DFT results

Tungsten atoms randomly occupying aluminum lattice sites in copper dialuminide (CuAl2) [I4/mcm, #140] (6.2 defects per 100 lattice sites, i.e. 9% of the Al sublattice) was studied in r2SCAN on PBEsol geometries, where its rough share of the projected density of states at the Fermi level (on Cu) equals 40 %, its rough share of the projected density of states at the Fermi level (on Al) equals 26 % and its rough share of the projected density of states at the Fermi level (on W) equals 35 %.
Within r2SCAN on PBEsol geometries, amorphous Ta72Al18C10 (melt-quenched) (remark: a learned potential made the glass) is found to have a rough share of the projected density of states at the Fermi level (on Ta) of 97 %, a rough share of the projected density of states at the Fermi level (on Al) of 2 % and a rough share of the projected density of states at the Fermi level (on C) of 1 %.
Molybdenum atoms randomly occupying titanium lattice sites in titanium disilicide (TiSi2) [Fddd, #70] (11.9 defects per 100 lattice sites, i.e. 36% of the Ti sublattice) was studied in r2SCAN on PBEsol geometries, where its rough share of the projected density of states at the Fermi level (on Ti) equals 51 %, its rough share of the projected density of states at the Fermi level (on Si) equals 14 % and its rough share of the projected density of states at the Fermi level (on Mo) equals 34 %.
Within r2SCAN on PBEsol geometries, randomly placed Ru atoms on Ni sites in NiAl [Pm-3m] (6.1 per 100 lattice sites, or 12% of the Ni sites) is found to have a rough share of the projected density of states at the Fermi level (on Ni) of 80 %, a rough share of the projected density of states at the Fermi level (on Al) of 7 % and a rough share of the projected density of states at the Fermi level (on Ru) of 14 %.